Simulation summary

## Fe3Pt2Ni3 (P4mm), Ga substituting for Fe (next to 6 Fe, 2 Ni and 4 Pt), 1 in 12
GGA-PBEsol results
lattice parameter a: 3.632 Å
c: 7.348 Å
avg. dopant–NN distance (12 neighbors): 2.619 Å
relative change in mean atomic volume: 0.521 %

## (001) CrRu$_2$ surface (C2/m), 12.0 Å film
BEEF-vdW results
workfunction: 4.98 eV

## TaAsO$_5$, (100) surface slab, about 10 Å thick (on the ordered crystal's own axes)
HSE results
computed min. direct gap: 4.053 eV

## (010) AuSn$_4$Sb$_3$ surface (Pmn2$_1$), 8.0 Å film
r²SCAN results
average nearest-neighbor distance ⟨d$_{NN}$⟩: 2.715 Å
film thickness t from the outermost nuclear positions: 5.541 Å
minimum distance between any two atoms: 2.632 Å

## (110) Hf$_2$Ru surface (P4/mmm), 6.8 Å film
r²SCAN results
workfunction: 4.18 eV

## GaN (gallium nitride), Au$_\text{Ga}$, 5.56% Au
TM results
computed maximum gap around the Fermi energy: 0.753 eV
computed E$_{LUMO}$ − E$_{HOMO}$: 0.000 eV
observed: undoped GaN (2H, P63mc): band gap = 3.4 eV

## BaYAgTe3 (Cmcm), As substituting for Te (3-fold site), 1 in 18
r²SCAN results
lattice parameter a: 4.497 Å
lattice parameter b: 15.10 Å
c: 11.50 Å
avg. dopant–NN distance (3 neighbors): 2.777 Å
relative change in mean atomic volume: -0.961 %

## o-hafnia (Pca2$_1$), Y$_\text{Hf}$, 12.5% Y
BEEF-vdW results
net spin magnetic moment per cell: 0.999 μB
maximum local spin moment: 0.164 μB

## V$_2$AlC (vanadium aluminum carbide) (R3m)
TM results
DOS near E$_F$ (about ±0.2 eV): 0.536 states/eV per atom
average Fermi velocity: 3.222 10⁵ m/s

## Mn2SCl2 (C2/m), neutral Mn vacancy, 30-atom cell
r²SCAN+rVV10 results
average displacement of first-nearest-neighbor atoms away from the defect site: 0.092 Å
greatest distance moved by any host atom: 0.288 Å

## Y2PdGa7 (P4mm), neutral Ga vacancy (site 5 of 5), 30-atom cell
r²SCAN results
DOS near E$_F$ (about ±0.4 eV): 0.281 states/eV per atom

## CoNiSi2 (P21), (001) surface, 8.8 Å film
vdW-DF2 results
workfunction: 4.73 eV

## Zr$_4$CuC$_2$N (R$\bar{3}$m)
HSE results
DOS near E$_F$ (about ±0.4 eV): 0.390 states/eV per atom

## GeO (germanium monoxide) (Pca2$_1$), two-dimensional crystal, 1 layer
r²SCAN+rVV10 results
energy of cleavage: 0.33 J m⁻²

## In$_4$HgSeTe$_2$ (P2/m), Ga$_\text{Hg}$, 1 in 4
LDA results
energy of substitution: 0.36 eV

## Mg$_3$HfIn$_4$ (C2/m)
GGA-PBEsol results
DOS near E$_F$ (about ±0.4 eV): 0.476 states/eV per atom

## (100) Fe$_3$Ni$_2$ surface (Pmna), 6.0 Å film
GGA-PBEsol results
workfunction: 4.95 eV

## Nb$_5$S$_4$ (I4/m)
HSE results
DOS near E$_F$ (about ±0.4 eV): 0.367 states/eV per atom

## MnNi4Si5Ge (Cm)
GGA-PBEsol results
DOS near E$_F$ (about ±0.4 eV): 0.412 states/eV per atom
near-E$_F$ spin polarization: -17.78 %
maximum local spin moment: 3.469 μB
formation energy referenced to the I$\bar{4}$2m phases of MnNi$_4$Ge$_6$ and MnNi$_4$Si$_6$: 5.112 meV/atom

## Sc6N5 (C2/m)
r²SCAN results
lattice parameter a: 5.536 Å
lattice parameter b: 9.571 Å
c: 5.533 Å
D$_{calc}$: 4.086 g/cm³
average nearest-neighbor distance ⟨d$_{NN}$⟩: 2.183 Å
∠(a, c) of the conventional cell: 109.6 °

## Rh$_2$Si (Pnma), Ga$_\text{Si}$, 1 in 8
GGA-PBEsol results
energy of substitution: 0.96 eV

## ScTi$_5$N$_6$ (C2/m)
HSEsol results
DOS near E$_F$ (about ±0.4 eV): 0.302 states/eV per atom

## Au$_2$Sb (P6$_3$/mmc)
GGA-PBEsol results
mean atomic volume: 21.3 A^3/atom

## (100) LiSrBi surface (P4/nmm), 12.0 Å film
PBEsol+D3(BJ) results
E$_{vac}$ − E$_{CBM}$: 3.20 eV